Calculated properties

[PBEsol] stannite-type SnHgCu2Te4, molybdenum on the tin site (Mo_Sn), 1 in 4 (remark: doubtful): substitution energy = 1.84 eV
[HSE06] Nb3In (Pm-3n), Zn substituting for Nb, 1 in 24 (remark: doubtful: it includes the strain energy of another functional's geometry): substitution energy = -0.27 eV
[HSE06] PbTi3O7 (P21/m), V substituting for Ti (site 3 of 3), 1 in 12 (remark: doubtful: it includes the strain energy of another functional's geometry): substitution energy = 1.78 eV
[r²SCAN] Al7P3As4 (P1), Ge substituting for As (site 4 of 4), 1 in 8 (remark: doubtful): substitution energy = 2.18 eV
[HSE06] orthorhombic Ag3Au13 (Amm2), copper on the silver site (Cu_Ag) (next to 2 Ag and 10 Au), 1 in 6 (remark: doubtful: it includes the strain energy of another functional's geometry): substitution energy = 0.10 eV
[PBEsol] triclinic BiMnAsO5 (P-1), chromium on the manganese site (Cr_Mn), 1 in 4 (remark: doubtful: it includes the strain energy of another functional's geometry): substitution energy = 0.30 eV
[PBEsol] Mg2ZrRh (F-43m), Sn substituting for Mg (next to 4 Mg and 4 Zr), 1 in 16: substitution energy = -1.08 eV
[LDA] orthorhombic AlAuS2 (Ibam), mercury on the aluminum site (Hg_Al), 1 in 8 (remark: doubtful: it includes the strain energy of another functional's geometry): substitution energy = 2.95 eV